Simulation summary

DFT-r2SCAN run on CuAu-ordered GaAlAs2 (P-4m2), interstitial O, an ordered alloy finished: Bader charge of the O atom (defect charge 0) = -1.44 e, Bader charge of the O atom (defect charge -2) = -1.64 e
LAK run on O_N in the TiN(001)/a-ZrO2/TiN(001) stack with 5.2 excess O per nm², site in the electrode's interface layer (interface 1), CN(Ti) = 5, 8.6×10¹³ cm⁻² (remark: one site in one model) finished: Bader charge of the O atom = -1.37 e
DFT-PBEsol run on O interstitial in an W(110)/amorphous HfO2/W(110) stack, within the electrode, d = 3.4 Å from interface 1, 8.8×10¹³ cm^-2 (remark: one site in one model) finished: Bader charge of the O atom = -1.30 e
DFT-HSE06 run on O_N in the TiN(001)/a-SiO2/TiN(001) stack with 1.7 excess O per nm², site in the electrode's interface layer (interface 1), CN(Ti) = 5, 8.6×10¹³ cm⁻² (remark: one site in one model) finished: Bader charge of the O atom = -1.43 e